When wurtzite InN (P63mc) (+1.2% shear strain between [0001] and [1-100]) is calculated with DFT-PBEsol, the energy relative to the unstrained cell is 0.321 meV/atom and the shear stress is 0.568 GPa. When GeSi5C6 (P3m1) (uniaxial strain ε = -1.5% along [11-20]) is calculated with CHGNet 0.3.0 (machine-learned potential), the energy relative to the unstrained cell is 1.102 meV/atom and the uniaxial stress, positive in tension is -2.499 GPa. We ran SevenNet-l3i5 (machine-learned potential) on chalcopyrite AgInS2 (I-42d) (-3% biaxial strain in the (110) plane, other dimensions held) and found that its energy relative to the unstrained cell is 18.41 meV/atom and its mean in-plane stress, positive in tension is -4.145 GPa. We ran PET-OMat-S (machine-learned potential) on ordered In0.5Ga0.5N (P3m1) ([11-20]–[1-100] shear strain: +4.5%) and found that its energy relative to the unstrained cell is 6.392 meV/atom and its shear stress is 3.231 GPa. When rock-salt NaCl (uniaxial strain ε = +1.5% along [111]) is calculated with PET-OMat-S (machine-learned potential), the energy relative to the unstrained cell is 0.540 meV/atom and the uniaxial stress, positive in tension is 0.490 GPa. We ran DFT-PBEsol on hexagonal lanthanum sesquioxide (uniaxial strain ε = +2% along [11-20]) and found that its energy relative to the unstrained cell is 1.767 meV/atom and its uniaxial stress, positive in tension is 1.866 GPa. When h-boron nitride (-4.5% (0001) biaxial strain) is calculated with PBE+rVV10L, the energy relative to the unstrained cell is 138.5 meV/atom and the mean in-plane stress, positive in tension is -58.50 GPa. We ran DFT-PBE on a 2D sheet of MoSSe (both in-plane lattice constants changed by +0.5%) and found that its energy relative to the unstrained cell is 0.559 meV/atom and its mean in-plane stress, positive in tension is 0.731 N/m. When wurtzite gallium mononitride (+1.2% (11-20) biaxial strain) is calculated with DFT-PBE, the energy relative to the unstrained cell is 3.653 meV/atom and the mean in-plane stress, positive in tension is 4.232 GPa. When CdPbSe2 (R-3m) (+1.5% (0001) biaxial strain) is calculated with SevenNet-0 (machine-learned potential), the energy relative to the unstrained cell is 2.691 meV/atom and the mean in-plane stress, positive in tension is 1.056 GPa. When ordered Cd0.25Hg0.25Zn0.5S (P3m1) (+3% biaxial strain parallel to (0001), zero out-of-plane strain) is calculated with PET-OMAD-S (machine-learned potential), the energy relative to the unstrained cell is 16.69 meV/atom and the mean in-plane stress, positive in tension is 3.792 GPa. When ordered Sn0.75Si0.25 (P-4m2) (uniaxial ε_[110] = +1.6%, ε_⊥ = 0) is calculated with MS2, the energy relative to the unstrained cell is 1.877 meV/atom and the uniaxial stress, positive in tension is 1.240 GPa. When BC2N (P2221) (uniaxial strain ε = +2% along [001]) is calculated with MACE-MPA-0+D3(BJ) (machine-learned potential), the energy relative to the unstrained cell is 4.063 meV/atom and the uniaxial stress, positive in tension is 11.02 GPa. We ran DFT-PBE on In2CuSe3Br (P1) (uniaxial ε_[100] = +2%, ε_⊥ = 0) and found that its energy relative to the unstrained cell is 0.685 meV/atom and its uniaxial stress, positive in tension is 0.549 GPa. When PbSrCl4 (R-3m) (uniaxial strain ε = +1.5% along [11-20]) is calculated with DFT-PBE, the energy relative to the unstrained cell is 0.505 meV/atom and the uniaxial stress, positive in tension is 0.371 GPa. We ran PET-OMat-S (machine-learned potential) on HgNiLaSi (Cmmm) (+1% (001) biaxial strain) and found that its energy relative to the unstrained cell is 1.712 meV/atom and its mean in-plane stress, positive in tension is 1.271 GPa. We ran PET-MAD-S 1.6 (machine-learned potential) on TiSnPb2O6 (I4/m) (+2% (100) biaxial strain) and found that its energy relative to the unstrained cell is 9.119 meV/atom and its mean in-plane stress, positive in tension is 5.460 GPa. When caesium lead triiodide (CsPbI3) (I4/mcm) (uniaxial ε_[100] = +3.6%, ε_⊥ = 0) is calculated with SevenNet-l3i5 (machine-learned potential), the energy relative to the unstrained cell is 3.302 meV/atom and the uniaxial stress, positive in tension is 0.587 GPa. We ran DFT-PBE on Co6MgGe3Si3 (P-6m2) (+2.4% biaxial strain parallel to (0001), zero out-of-plane strain) (remark: doubtful) and found that its energy relative to the unstrained cell is 16.30 meV/atom. We ran PET-MAD-S 1.6 (machine-learned potential) on Mg2BVO6 (R3) (-1.5% uniaxial strain along [11-20]) and found that its energy relative to the unstrained cell is 1.705 meV/atom and its uniaxial stress, positive in tension is -3.897 GPa. When VAl3O6 (R3) (-3% biaxial strain in the (0001) plane) is calculated with DFT-PBE (remark: doubtful), the energy relative to the unstrained cell is 26.25 meV/atom. When ordered Ga0.75Al0.25Sb (Cm) (-1.2% (001) biaxial strain) is calculated with MACE-MPA-0 (machine-learned potential), the energy relative to the unstrained cell is 2.246 meV/atom and the mean in-plane stress, positive in tension is -1.014 GPa. When B2NP (R3m) (+1.6% biaxial strain in the (11-20) plane) is calculated with DFT (LDA), the energy relative to the unstrained cell is 7.804 meV/atom and the mean in-plane stress, positive in tension is 8.836 GPa. We ran DFT-PBE on ordered Ge0.5Si0.5O2 (C2) (uniaxial strain ε = -1.5% along [001]) and found that its energy relative to the unstrained cell is 0.701 meV/atom and its uniaxial stress, positive in tension is -0.771 GPa. We ran PET-OMat-S (machine-learned potential) on GaCuSSe (P3m1) (-1% (11-20) biaxial strain) and found that its energy relative to the unstrained cell is 1.153 meV/atom and its mean in-plane stress, positive in tension is -0.837 GPa. When CuRuLa2Sb4 (P-4m2) (+1% biaxial strain parallel to (100), zero out-of-plane strain) is calculated with MACE-MPA-0 (machine-learned potential), the energy relative to the unstrained cell is 1.968 meV/atom and the mean in-plane stress, positive in tension is 1.214 GPa. When a 2D sheet of Mo2WS4TeSe (both in-plane lattice constants changed by +1.5%) is calculated with DFT-PBEsol, the energy relative to the unstrained cell is 6.059 meV/atom and the mean in-plane stress, positive in tension is 2.223 N/m. When a 2D sheet of aurous bromide (AuBr) (uniaxial strain ε_yy = +3%, y in-plane and ⊥ shortest lattice vector) is calculated with TPSS, the energy relative to the unstrained cell is 0.755 meV/atom and the uniaxial stress, positive in tension is 0.197 N/m. We ran RPBE on Cd6S5Se (Cm) (+3% (001) biaxial strain) and found that its energy relative to the unstrained cell is 9.496 meV/atom and its mean in-plane stress, positive in tension is 1.770 GPa. When ordered Hf0.5Zr0.5O2 (Cmmm) (uniaxial strain ε = +3% along [001]) is calculated with PET-OMAD-S+D3(BJ) (machine-learned potential), the energy relative to the unstrained cell is 11.80 meV/atom and the uniaxial stress, positive in tension is 10.23 GPa. When SnK4S4 (P-43m) (+1.5% biaxial strain parallel to (001), zero out-of-plane strain) is calculated with DFT-PBE, the energy relative to the unstrained cell is 1.424 meV/atom and the mean in-plane stress, positive in tension is 0.511 GPa. We ran r2SCAN+rVV10 on ZrPCl (P3m1) (+2.4% biaxial strain parallel to (0001), zero out-of-plane strain) and found that its energy relative to the unstrained cell is 10.34 meV/atom and its mean in-plane stress, positive in tension is 2.866 GPa.